DFT results

compound & system & functional & remark & result \\
\hline
hydroxylated (101) face of α-cristobalite SiO$_2$ with 4.9 OH nm⁻² present as single silanols & band of the rock of CH3 bonded to Si (mixed with the antisymmetric Si-C stretch of CH3 bonded to Si; the 2nd highest in wavenumber of 3 such; 2 modes per cell) at the reacting site before the step O-SiMe3* + SiH2Cl2 → O-SiH2Cl* + SiMe3Cl (earlier: SiMe3(NMe2) binds at O-H and loses NMe2 as HNMe2), cell covering 1.6 square nanometres & r2SCAN+rVV10 & not checked against measurements & IR intensity per cell with the field normal to the surface 0.1 km/mol \\
ferroelectric orthorhombic HfO$_2$ & Zr–F defect pair (Zr$_{\mathrm{Hf}}$–F$_{\mathrm{O}}$), charge 0, spin 1/2, on the O site with 3 Hf at a mean 2.10 Å, about C1 symmetry, nucleus: Hf with 7 O at 2.05 to 2.23 Å, 3.38 Å from the atom with the most spin & PBEsol on HSE06 geometries & hardly checked against measurements for such a metal; the electron may be partly the host's own; the isotropic part lacks core polarization & A$_{iso}$(¹⁷⁷Hf) 25.2 MHz; axial part (A∥ − A$_{iso}$)/2 of the ¹⁷⁷Hf hyperfine tensor -1.05 MHz \\